Calculated properties

Crystal	Space group	System	Functional	Remark	Result
TaTi3Si4	Pmmm	Sc substituting for Ti (site 2 of 3), 1 in 12	r²SCAN	-	density of states within about 0.4 eV of the Fermi energy 0.559 states/eV per atom
CoV$_{2}$Se$_{4}$ (010) surface	No. 12	5.0 Å thick film	GGA-PBEsol	-	mean distance to the closest neighbouring atom 2.324 Å; separation of the film's two opposite outermost atomic planes 3.969 Å; closest atom–atom distance 2.217 Å
Li4SiGeO6	Cm	(010) surface, 14.2 Å film	GGA-PBEsol	-	valence band maximum below the vacuum level 6.04 eV
ordered Al$_{0.2}$Sc$_{0.8}$N	No. 166	neutral N vacancy (site 3 of 3), 40-site supercell, all Δμ = 0 relative to the elemental phases	r²SCAN+rVV10	doubtful: it includes the strain energy of another functional's geometry	E$_{f}$ 4.39 eV